Calculated properties

crystal & space group & case & functional & result \\
\hline
MgTi3N & Pm-3m & (100) surface & the study of adsorption in HSE06+D4 (starting from r2SCAN's structures) & ΔE_H* (HSE06+D4) -1.06 eV \\
(101̄0) Nb₃AlC₂ surface & #194 & - & the study of adsorption in HSE06+D4 (starting from r2SCAN's structures) & ΔE_H* (HSE06+D4) -0.74 eV; ΔE_N* (HSE06+D4) -1.83 eV; ΔE_H* − ΔE_N* at the HSE06-D4 level 1.10 eV \\
(010) Rh₆CuIn₅ surface & #65 & - & the study of adsorption in HSE06+D4 (starting from r2SCAN's structures) & ΔE_H* (HSE06+D4) -0.69 eV; energy of adsorption of CO from the D4-corrected HSE06 hybrid functional -2.33 eV; HSE06-D4 adsorption energy of H relative to that of CO 1.65 eV \\
(101̄0) NiAs-type scandium monotelluride surface & - & - & the study of adsorption in HSE06+D4 (starting from r2SCAN+rVV10's structures) & ΔE_H* (HSE06+D4) -1.08 eV; energy of adsorption of CH₃ from the D4-corrected HSE06 hybrid functional -0.49 eV; HSE06-D4 adsorption energy of H relative to that of CH₃ -0.59 eV \\